Simulation summary

Bi₅SbWO₁₂ [No. 1], +1.5% biaxial strain in the (010) plane by DD-PBE0 -> computed smallest direct gap 3.626 eV